{"formula": "Na2TeO3(100)", "sg": "Pma2", "case": "film thickness 15.9 Å", "xc": "r²SCAN", "mean distance to the nearest neighbour [Å]": 2.029, "distance between the film's outermost nuclei [Å]": 13.49, "shortest distance between two atoms [Å]": 1.883}
{"formula": "Fe3Sn(0001)", "sg": "P6_3/mmc", "case": "film thickness 8.5 Å", "xc": "GGA-PBEsol", "mean distance to the nearest neighbour [Å]": 2.497, "distance between the film's outermost nuclei [Å]": 6.959, "shortest distance between two atoms [Å]": 2.435}
{"formula": "ZnS(11-20)", "sg": "R3m", "case": "film thickness 5.8 Å", "xc": "GGA-PBE", "mean distance to the nearest neighbour [Å]": 2.294, "distance between the film's outermost nuclei [Å]": 4.092, "shortest distance between two atoms [Å]": 2.261}
{"formula": "Mg3Se2S(010)", "sg": "Cmc2_1", "case": "film thickness 7.2 Å", "xc": "GGA-PBEsol", "mean distance to the nearest neighbour [Å]": 2.432, "distance between the film's outermost nuclei [Å]": 5.330, "shortest distance between two atoms [Å]": 2.330}
{"formula": "InSe", "sg": "R3m", "case": "ultrathin sheet, 2-layer-thick film", "xc": "PBE+D3(BJ)", "mean distance to the nearest neighbour [Å]": 2.656, "height between the outermost atoms [Å]": 13.70, "mean spacing of the layers [Å]": 8.323}
{"formula": "NbAs2(100)", "sg": "C2/m", "case": "film thickness 4.1 Å", "xc": "GGA-PBEsol", "mean distance to the nearest neighbour [Å]": 2.560, "distance between the film's outermost nuclei [Å]": 3.307, "shortest distance between two atoms [Å]": 2.524}
{"formula": "CuPt-type Ga2AsSb(11-20)", "case": "film thickness 4.2 Å", "xc": "GGA-PBEsol", "mean distance to the nearest neighbour [Å]": 2.460, "distance between the film's outermost nuclei [Å]": 2.903, "shortest distance between two atoms [Å]": 2.404}
{"formula": "LiAg(10-10)", "sg": "P6_3/mmc", "case": "film thickness 5.1 Å", "xc": "GGA-PBE", "mean distance to the nearest neighbour [Å]": 2.722, "distance between the film's outermost nuclei [Å]": 4.465, "shortest distance between two atoms [Å]": 2.699}
{"formula": "theta-Al2Cu(101)", "sg": "I4/mcm", "case": "film thickness 3.7 Å", "xc": "GGA-PBEsol", "mean distance to the nearest neighbour [Å]": 2.467, "distance between the film's outermost nuclei [Å]": 2.327, "shortest distance between two atoms [Å]": 2.447}
{"formula": "Ta2C", "case": "(10-10)-oriented film, ≈8 Å thick, Ta → W substitution at the outermost Ta sites", "xc": "GGA-PBEsol", "mean distance to the nearest neighbour [Å]": 2.117, "height between the outermost atoms [Å]": 6.386, "distance from a replaced site to the nearest atom of the rest of the film [Å]": 2.037}
{"formula": "MoRu", "sg": "P-6m2", "case": "(11-20) surface, 12.3 Å film", "xc": "GGA-PBEsol", "mean distance to the nearest neighbour [Å]": 2.611, "distance between the film's outermost nuclei [Å]": 10.71, "shortest distance between two atoms [Å]": 2.531}
{"formula": "BiSb3Se3Te3", "sg": "Pm", "case": "sheet, 2 layers", "xc": "PBE+D3(BJ)", "mean distance to the nearest neighbour [Å]": 2.915, "height between the outermost atoms [Å]": 16.96, "mean spacing of the layers [Å]": 9.795}
{"formula": "PdSbTe(001)", "sg": "P2_13", "case": "film thickness 6.6 Å", "xc": "GGA-PBE", "mean distance to the nearest neighbour [Å]": 2.677, "distance between the film's outermost nuclei [Å]": 5.181, "shortest distance between two atoms [Å]": 2.620}
{"formula": "Ge3C(100)", "sg": "P-4m2", "case": "film thickness 5.4 Å", "xc": "GGA-PBEsol", "mean distance to the nearest neighbour [Å]": 2.158, "distance between the film's outermost nuclei [Å]": 4.818, "shortest distance between two atoms [Å]": 1.950}
{"formula": "CoAu(110)", "sg": "P4/mmm", "case": "film thickness 9.8 Å", "xc": "GGA-PBE", "mean distance to the nearest neighbour [Å]": 2.632, "distance between the film's outermost nuclei [Å]": 8.031, "shortest distance between two atoms [Å]": 2.545}
{"formula": "BiNbC2", "sg": "R3m", "case": "ultrathin sheet, 1-layer-thick film", "xc": "PBE+D3(BJ)", "mean distance to the nearest neighbour [Å]": 2.121, "height between the outermost atoms [Å]": 3.673, "lattice constant a [Å]": 3.463}
{"formula": "Au(111)", "sg": "Fm-3m", "case": "film thickness 7.1 Å", "xc": "GGA-PBEsol", "mean distance to the nearest neighbour [Å]": 2.901, "distance between the film's outermost nuclei [Å]": 4.736, "shortest distance between two atoms [Å]": 2.901}
{"formula": "NiAs-type NiBi(10-10)", "case": "film thickness 10.7 Å", "xc": "GGA-PBEsol", "mean distance to the nearest neighbour [Å]": 2.596, "distance between the film's outermost nuclei [Å]": 9.212, "shortest distance between two atoms [Å]": 2.518}
{"formula": "MgCd2Zn3O6", "case": "(10-10)-oriented film, ~10 Å thick ({11-20} of the parent hexagonal lattice), outermost Cd replaced by Hg", "xc": "GGA-PBE", "mean distance to the nearest neighbour [Å]": 1.973, "height between the outermost atoms [Å]": 8.633, "distance from a replaced site to the nearest atom of the rest of the film [Å]": 2.054}
{"formula": "W2S3Te", "sg": "Pmn2_1", "case": "ultrathin sheet, 1-layer-thick film", "xc": "PBE+D3(BJ)", "mean distance to the nearest neighbour [Å]": 2.459, "height between the outermost atoms [Å]": 3.529, "lattice constant a [Å]": 3.246, "lattice constant b [Å]": 5.578}
{"formula": "SrCaSi", "sg": "Pnma", "case": "(100) surface, 8.1 Å film", "xc": "GGA-PBE", "mean distance to the nearest neighbour [Å]": 3.117, "distance between the film's outermost nuclei [Å]": 7.135, "shortest distance between two atoms [Å]": 2.952}
{"formula": "Ti2CuAl3(010)", "sg": "Cm", "case": "film thickness 3.8 Å", "xc": "GGA-PBE", "mean distance to the nearest neighbour [Å]": 2.527, "distance between the film's outermost nuclei [Å]": 2.560, "shortest distance between two atoms [Å]": 2.398}
{"formula": "In6Al", "case": "(100)-oriented film, ≈12 Å thick, In → Mg substitution at the outermost In sites", "xc": "GGA-PBE", "mean distance to the nearest neighbour [Å]": 3.067, "height between the outermost atoms [Å]": 9.427, "distance from a replaced site to the nearest atom of the rest of the film [Å]": 2.939}
{"formula": "tr6-CaSi2(11-20)", "case": "film thickness 5.8 Å", "xc": "GGA-PBEsol", "mean distance to the nearest neighbour [Å]": 2.546, "distance between the film's outermost nuclei [Å]": 4.279, "shortest distance between two atoms [Å]": 2.338}
{"formula": "WMo2(100)", "sg": "Fmmm", "case": "film thickness 4.7 Å", "xc": "GGA-PBEsol", "mean distance to the nearest neighbour [Å]": 2.575, "distance between the film's outermost nuclei [Å]": 2.923, "shortest distance between two atoms [Å]": 2.517}
{"formula": "Te", "case": "(0001)-oriented film, ≈14 Å thick, Te → Se substitution at the outermost Te sites", "xc": "GGA-PBEsol", "mean distance to the nearest neighbour [Å]": 2.674, "height between the outermost atoms [Å]": 10.69, "distance from a replaced site to the nearest atom of the rest of the film [Å]": 2.497}
{"formula": "BiTaS4", "sg": "Cm", "case": "sheet, 2 layers", "xc": "PBE+D3(BJ)", "mean distance to the nearest neighbour [Å]": 2.496, "height between the outermost atoms [Å]": 9.225}
{"formula": "LaRu2P2(101)", "sg": "I4/mmm", "case": "film thickness 7.5 Å", "xc": "GGA-PBEsol", "mean distance to the nearest neighbour [Å]": 2.459, "distance between the film's outermost nuclei [Å]": 6.415, "shortest distance between two atoms [Å]": 2.265}
{"formula": "Fe2CoNi2(110)", "sg": "I4mm", "case": "film thickness 6.9 Å", "xc": "GGA-PBEsol", "mean distance to the nearest neighbour [Å]": 2.412, "distance between the film's outermost nuclei [Å]": 5.233, "shortest distance between two atoms [Å]": 2.355}
{"formula": "CoNi2Si6(11-20)", "sg": "P-3m1", "case": "film thickness 7.6 Å", "xc": "GGA-PBE", "mean distance to the nearest neighbour [Å]": 2.325, "distance between the film's outermost nuclei [Å]": 5.845, "shortest distance between two atoms [Å]": 2.302}
{"formula": "Sb6SSe2Te6", "sg": "Cm", "case": "sheet, 1 layer", "xc": "PBE+D3(BJ)", "mean distance to the nearest neighbour [Å]": 2.911, "height between the outermost atoms [Å]": 7.298, "lattice constant a [Å]": 7.183}
{"formula": "PbF2", "case": "(001)-oriented film, ≈8 Å thick, Pb → Sn substitution at the outermost Pb sites", "xc": "GGA-PBEsol", "mean distance to the nearest neighbour [Å]": 2.282, "height between the outermost atoms [Å]": 5.696, "distance from a replaced site to the nearest atom of the rest of the film [Å]": 2.126}